compound  space group  method  result
Hf2Ir5Ge  Pbam  r2SCAN  Ge quadrupolar coupling magnitude 28.9 MHz; highest zero-field quadrupole resonance frequency of the Ge nuclei 4.52 MHz
AlPd5  Pnma  r2SCAN  elastic constant C44 69.8 GPa; elastic constant C55 32.3 GPa; elastic constant C66 74.4 GPa